* Ni2In-type SrH2: r²SCAN VB1–VB2 splitting 1.22 eV
* rubidium lutetium manganese telluride RbLuMnTe3 (space group Cmcm, #63): r²SCAN+rVV10 shifted to the HSE06 gap static refractive index n(0) 2.54, electronic dielectric constant 6.43, optical constant n at 589 nm 2.85, birefringence Δn at long wavelengths 0.228, Δn at 589 nm 0.419, direct-transition absorption onset at α = 1 × 10⁴ cm⁻¹ 2.48 eV
* NH4CaCl3 (space group Pmc21, #26): r²SCAN hole effective mass along [001] 1.3 m0, effective hole mass parallel to a 35 m0, hole effective mass along b 39 m0
* titanium vanadium zinc carbide Ti2VZnC (space group P4/mmm, #123): r²SCAN atomic volume 13.7 Å^3/atom
* radium cobalt molybdenum oxide Ra2CoMoO6 (space group Fm-3m, #225): HSE06 calculated direct gap E_g^dir 3.03 eV, calculated E_g^SOC 3.02 eV
* hafnium zirconium nitride HfZr2N (space group Immm, #71): r²SCAN bulk modulus K 148 GPa
* intermetallic TiRuAl (space group Cmcm, #63): r²SCAN average Bader charge of Ti 1.17 e, average Bader charge of Ru -2.05 e, average Bader charge of Al 0.88 e
* Sr2Pb2YCu3O8 (space group Pmna, #53): r²SCAN shifted to the HSE06 gap static refractive index n(0) 2.39, electronic dielectric constant 5.69, optical constant n at 589 nm 2.60, birefringence Δn at long wavelengths 0.147, Δn at 589 nm 0.252, direct-transition absorption onset at α = 1 × 10⁴ cm⁻¹ 2.47 eV
* calcium platinum arsenide CaPt5As (space group P4/mmm, #123): r²SCAN principal EFG component V_zz at the Ca site -0.20 ×10²¹ V/m², electric field gradient asymmetry η at the calcium nucleus 0.00, abs(C_Q) for Ca 0.201 MHz, highest NQR transition frequency for Ca 0.043 MHz, principal EFG component V_zz at the As site 3.89 ×10²¹ V/m², electric field gradient asymmetry η at the arsenic nucleus 0.00
* NaTlS2O7 (space group P-1, #2): r²SCAN density of states effective mass for electrons 0.81 m0, effective density of states for electrons at T = 300 K 1.8e+19 cm^-3, energy separation to the next conduction band 0.34 eV, effective mass of a hole (m*_h) 6.0 m0, hole density-of-states effective mass 7.4 m0, effective DOS N_v (T = 300 K) 5e+20 cm^-3
* ScMgZn2 (space group P63/mmc): r²SCAN abs(C_Q) for Mg 7.76 MHz, highest NQR transition frequency for Mg 2.33 MHz, principal EFG component V_zz at the Zn site -1.28 ×10²¹ V/m², electric field gradient asymmetry η at the zinc nucleus 0.00, abs(C_Q) for Zn 3.78 MHz, highest NQR transition frequency for Zn 1.13 MHz
* nickel silicide Ni6Si5 (space group P21/m, #11): r²SCAN unscreened plasma frequency 2.82 eV, v_F,rms 5.17 ×10⁵ m/s, product of electrical resistivity ρ and carrier mean free path λ 34.0 ×10⁻¹⁶ Ω m², min. plasma freq. 1.34 eV, largest principal value of ω_p 4.37 eV, figure of merit ρλ along the optimal transport axis 14.7 ×10⁻¹⁶ Ω m²
* intermetallic Ag4Al3 (space group P-1, #2): r²SCAN Ag 4d orbital occupancy per atom 9.8, barycentre of the filled part of the Ag 4d band referenced to the Fermi energy -5.77 eV, Al 3p orbital occupancy per atom 2.5, barycentre of the filled part of the Al 3p band referenced to the Fermi energy -4.04 eV
* Ni5Zn2B2 (space group Cmce): r²SCAN average interband ε₂ between 800 and 2500 nm 44
* InSb2Te (space group P4/mmm, #123): r²SCAN+rVV10 atomic volume 29.2 Å^3/atom
* intermetallic LaMg2Ga2 (space group P4/mmm, #123): r²SCAN principal EFG component V_zz at the La site 6.55 ×10²¹ V/m², electric field gradient asymmetry η at the lanthanum nucleus 0.00, abs(C_Q) for La 32.6 MHz, highest NQR transition frequency for La 6.99 MHz, principal EFG component V_zz at the Mg site 0.98 ×10²¹ V/m², electric field gradient asymmetry η at the magnesium nucleus 0.19
* CuF2 (space group Cmmm): HSE06 calculated direct gap E_g^dir 4.70 eV
* scandium tantalum carbide ScTaC2 (space group R-3m, #166): r²SCAN imaginary part of the interband dielectric function at 0.5 eV 22, imaginary part of the interband dielectric function at 0.75 eV 29, imaginary part of the interband dielectric function at 1 eV 26, imaginary part of the interband dielectric function at 1.25 eV 21, imaginary part of the interband dielectric function at 1.5 eV 18, imaginary part of the interband dielectric function at 2 eV 14
* intermetallic Nb2Fe3Zn (space group R-3m, #166): r²SCAN average Bader charge of Nb 0.78 e, average Bader charge of Fe -0.39 e, average Bader charge of Zn -0.40 e
* C18H8F6N2 (space group P21/c, #14): r²SCAN+rVV10 C 2p orbital occupancy per atom 2.5, C 2p-band center vs. VBM (occupied states) -4.78 eV, H 1s orbital occupancy per atom 0.7, H 1s-band center vs. VBM (occupied states) -5.41 eV, N 2p orbital occupancy per atom 3.5, N 2p-band center vs. VBM (occupied states) -3.16 eV
* BaPt4Si4 (space group I4/m): r²SCAN average interband ε₂ between 800 and 2500 nm 14
* rubidium palladium bromide Rb2PdBr4 (space group P4/mmm, #123): r²SCAN+rVV10 density of states effective mass for electrons 1.4 m0, effective density of states for electrons at T = 300 K 4.1e+19 cm^-3, energy separation to the next conduction band 4.05 eV, effective mass of a hole (m*_h) 5.6 m0, hole density-of-states effective mass 12 m0, effective DOS N_v (T = 300 K) 9.8e+20 cm^-3
* ZnGeAsP (space group Cc, #9): r²SCAN density of states effective mass for electrons 0.41 m0, effective density of states for electrons at T = 300 K 6.5e+18 cm^-3, energy separation to the next conduction band 0.00 eV, effective mass of a hole (m*_h) 0.35 m0, hole density-of-states effective mass 0.41 m0, effective DOS N_v (T = 300 K) 6.5e+18 cm^-3
* VMoCrMn (space group F-43m): r²SCAN magnetization 0.080 T, spin polarization at E_F 9 %
* intermetallic CePu4Co3 (space group P4/mbm, #127): r²SCAN unscreened intraband plasma energy 1.47 eV, minimum unscreened plasma energy over polarizations 1.42 eV, lowest plasmon excitation energy 12.41 eV, quasi-static Q_LSPR (−ε_1/ε_2) at 633 nm 0.06, solar absorptance of an opaque sample 37 %, daylight transmission at 10 nm thickness 15 %
* strontium ytterbium oxide SrYb2O4 (space group Pnma, #62): r²SCAN Yb 5d orbital occupancy per atom 1.2, Yb 5d-band center vs. VBM (occupied states) -3.11 eV, Yb 4f orbital occupancy per atom 13.1, Yb 4f-band center vs. VBM (occupied states) -1.59 eV, O 2p orbital occupancy per atom 5.0, O 2p-band center vs. VBM (occupied states) -2.51 eV
* intermetallic Ca2Cu2Sn3 (space group Cmcm, #63): r²SCAN optical reflectivity R at 450 nm 51 %, optical reflectivity R at 550 nm 52 %, optical reflectivity R at 633 nm 49 %, optical reflectivity R at 650 nm 48 %
* Tl2SeO4 (space group P212121, #19): r²SCAN shifted to the HSE06 gap direct-transition absorption onset at α = 1 × 10⁴ cm⁻¹ 4.64 eV, calculated offset of the absorption onset above the band gap 0.05 eV, direct-transition absorption onset at α = 10 × 10⁴ cm⁻¹ 4.71 eV, 589 nm absorption coefficient due to k-conserving transitions 0.00 per μm, ideal solar cell efficiency η (thickness L = 0.5 μm, direct absorption) 0.0 %
* intermetallic HfVZn4 (space group F-43m, #216): r²SCAN unscreened intraband plasma energy 2.87 eV, lowest plasmon excitation energy 14.79 eV, solar absorptance of an opaque sample 45 %, daylight transmission at 10 nm thickness 17 %, average interband ε₂ between 800 and 2500 nm 27
* Ga2(SeO4)3 (space group R-3, #148): r²SCAN G-modulus 33.9 GPa, Young's modulus E 85.1 GPa, Poisson ratio (ν) 0.26, density 4.08 g/cc, bulk modulus (K) 58.1 GPa, universal elastic anisotropy index 0.19; vs experimental value: density = 4.13 g/cm³ (rhombohedral, powder, X-ray density)
* La4IrGa12 (space group Im-3m): r²SCAN ε_1 at 633 nm -4.8, imaginary part of the dielectric constant at a wavelength of 633 nm 29
* cesium lanthanum plutonium oxide Cs2LaPu3O12 (space group C2/m, #12): r²SCAN+U average QTAIM atomic volume of Cs 38.5 Å^3, average QTAIM atomic volume of La 18.7 Å^3, average QTAIM atomic volume of Pu 13.8 Å^3, average QTAIM atomic volume of O 15.9 Å^3